Computed values

crystal	space group	system	functional	atomic volume [Å³ per atom]
ordered Mg0.5Zn0.5O	R3m	under biaxial strain of +1.2% in the (0001) plane	revPBE+D3	12.6
FeCuBaYO5	P4mm	under biaxial strain of +2.4% in the (001) plane	DFT-PBEsol	12.8